First-principles data

compound	symmetry	system	method	remark	result
Al1 Cu1	-	(11$\bar{2}$0)-cut slab, thickness ≈ 8 Å, indexed as {110} in the underlying cubic cell, Pt substituted for the outermost Cu	PBEsol	doubtful	density of states within about 0.2 eV of the Fermi energy 0.348 states/eV per atom
CoWP	Pnma	(010) surface, 5.6 Å film	PBE	-	density of states within about 0.2 eV of the Fermi energy 0.927 states/eV per atom
As2 Li1 Sn2	-	(11$\bar{2}$0)-cut slab, ca. 8 Å thick, outermost tin exchanged for gallium	r2SCAN	-	density of states within about 0.2 eV of the Fermi energy 0.232 states/eV per atom
As2 C1 Ca2 Y2(11$\bar{2}$0) surface	P$\bar{6}$m2	t$_{film}$ = 10.4 Å	PBEsol	doubtful	density of states within about 0.2 eV of the Fermi energy 0.166 states/eV per atom
B2 ruthenium monosilicide(110) surface	-	t$_{film}$ = 4.1 Å	PBEsol	-	density of states within about 0.2 eV of the Fermi energy 0.788 states/eV per atom
HfTiN	Cmmm	(010) surface, 7.5 Å film	PBE	-	density of states within about 0.2 eV of the Fermi energy 0.931 states/eV per atom
Au2 Ti1(110) surface	I4/mmm	t$_{film}$ = 12.1 Å	PBEsol	-	density of states within about 0.2 eV of the Fermi energy 0.747 states/eV per atom; maximum atom-resolved spin moment 0.002 μ_B
AgCu2Al3	C2	(100) surface, 9.1 Å film	r2SCAN	doubtful	density of states within about 0.2 eV of the Fermi energy 0.333 states/eV per atom
titanium monosilicide (TiSi)	Cmmm	(010) slab, t$_{film}$ = 6.2 Å	r2SCAN	-	density of states within about 0.2 eV of the Fermi energy 0.651 states/eV per atom
Mo1 W2	P$\bar{3}$m1	-	PBE	-	density of states within about 0.2 eV of the Fermi energy 0.490 states/eV per atom; mean carrier speed at the Fermi energy 7.994 10⁵ m/s
N2 Ta1 W1(11$\bar{2}$0) surface	P3m1	t$_{film}$ = 9.1 Å	PBEsol	doubtful: the cells may differ in a second way, such as a distortion that only some of them made, so their differences needn't come from the stated change	density of states within about 0.2 eV of the Fermi energy 0.418 states/eV per atom
Ag1 C2 K1 Mo2(11$\bar{2}$0) surface	P$\bar{6}$m2	t$_{film}$ = 9.3 Å	PBEsol	-	density of states within about 0.2 eV of the Fermi energy 0.673 states/eV per atom